Computed values

At the DFT (PBE) level, the cerium cobalt beryllium boride CeCo₂Be₂B₄ (Immm) shows a ΔH_f of -0.32 eV atom⁻¹.